First-principles data

We ran MACE-MPA-0 (machine-learned potential) on rhombohedral ordered InO₃Br₀.₅Cl₀.₅ [R3m] and found that its V/N is 17.7 Å3/atom. When tetragonal Sr₄PBiO [I4mm] is calculated with DFT (LDA), the V/N is 27.7 Å3/atom.